FrLiZnPo2 (space group I-4m2)
functional: r2SCAN+rVV10
formation energy from the elements: -0.83 eV per atom

PbHS (space group P21/c)
functional: r2SCAN+rVV10
formation energy from the elements: -0.39 eV per atom

silver manganese chloride (Ag2Mn3Cl8) (space group R-3m, #166)
functional: r2SCAN+U
formation energy from the elements: -1.32 eV per atom

radium silver oxide (RaAgO2) (space group P4/mmm, #123)
functional: r2SCAN
formation energy from the elements: -1.51 eV per atom

V-W compound V3W (space group P4/mmm, #123)
functional: r2SCAN
formation energy from the elements: -0.04 eV per atom

Y-Hf-Zn compound YHf2Zn9 (space group R-3m, #166)
functional: r2SCAN
formation energy from the elements: -0.32 eV per atom

ScFeCo4 (space group F-43m)
functional: r2SCAN
formation energy from the elements: -0.14 eV per atom

CsB3S5 (space group P212121, #19)
functional: r2SCAN
formation energy from the elements: -0.76 eV per atom

Co-Pd compound CoPd2 (space group Immm, #71)
functional: r2SCAN
formation energy from the elements: 0.01 eV per atom

ordered Cs0.5Na0.5C (space group Pbcm, #57)
functional: r2SCAN
formation energy from the elements: 0.12 eV per atom

strontium palladium aluminum silicide (Sr2Pd3AlSi4) (space group P-4m2, #115)
functional: r2SCAN
formation energy from the elements: -0.67 eV per atom

Pt-Au-Al compound Pt9AuAl2 (space group P4/mmm, #123)
functional: r2SCAN
formation energy from the elements: -0.46 eV per atom

barium silver cobalt fluoride (BaAgCoF6) (space group P1, #1)
functional: r2SCAN+U
formation energy from the elements: -2.65 eV per atom

Hf-Fe-Ni compound HfFeNi4 (space group F-43m, #216)
functional: r2SCAN
formation energy from the elements: -0.28 eV per atom

Ca-In compound CaIn6 (space group P4/nbm, #125)
functional: r2SCAN
formation energy from the elements: -0.25 eV per atom

thallium indium gallium iodide (Tl3In2GaI6) (space group C2/m, #12)
functional: r2SCAN+rVV10
formation energy from the elements: -0.55 eV per atom

La-Pd-Pt compound LaPdPt4 (space group F-43m, #216)
functional: r2SCAN
formation energy from the elements: -0.74 eV per atom

Ca-Rh-Zn compound CaRh6Zn5 (space group Immm, #71)
functional: r2SCAN
formation energy from the elements: -0.37 eV per atom

Sr2Rh (space group Pnma)
functional: r2SCAN
formation energy from the elements: -0.14 eV per atom

LiCuV4O12 (space group C2)
functional: r2SCAN
formation energy from the elements: -2.20 eV per atom

GdPaRu2 (space group P4/mmm)
functional: r2SCAN
formation energy from the elements: -0.44 eV per atom

Ba2CuP2O8 (space group C2/m, #12)
functional: r2SCAN
formation energy from the elements: -2.68 eV per atom

bismuth tin telluride (BiSn3Te4) (space group R-3m, #166)
functional: r2SCAN+rVV10
formation energy from the elements: -0.20 eV per atom

ordered IrSn0.75Ge0.25 (space group Pm, #6)
functional: r2SCAN
formation energy from the elements: -0.24 eV per atom

lanthanum gadolinium zinc silicide (LaGdZn6Si3) (space group P-6, #174)
functional: r2SCAN
formation energy from the elements: -0.45 eV per atom

NpTlGeSe3 (space group P21/m, #11)
functional: r2SCAN+rVV10
formation energy from the elements: -0.94 eV per atom

barium palladium arsenide (Ba2Pd5As3) (space group Ibam, #72)
functional: r2SCAN
formation energy from the elements: -0.76 eV per atom

NaRaYB2O6 (space group R-3, #148)
functional: r2SCAN
formation energy from the elements: -2.99 eV per atom

calcium copper silicide (CaCu2Si) (space group R-3m, #166)
functional: r2SCAN
formation energy from the elements: -0.33 eV per atom

Cr5Te2Se6 (space group C2/m, #12)
functional: r2SCAN
formation energy from the elements: -0.69 eV per atom

Al2CuIr2NiZr2 (space group P-4m2, #115)
functional: r2SCAN
formation energy from the elements: -0.75 eV per atom

Li-Mg-Pb-Bi compound Li3Mg5PbBi3 (space group R3m, #160)
functional: r2SCAN+rVV10
formation energy from the elements: -0.43 eV per atom